First-principles data

Crystal	Symmetry	Method	Remark	Formation energy referenced to the Imm2 phases of Cd4ZnSTe4 and Cd4ZnSSe4 [meV atom⁻¹]
Cd4ZnSTeSe3	C2	hybrid DFT (HSE06)	doubtful: it includes the strain energy of another functional's geometry	5.684